Ge2Sb4SeTe7 [P1], neutral Se-on-Ge antisite (site 2 of 2), 28-atom cell; rVV10; calculated HOMO-LUMO gap: 0.159 eV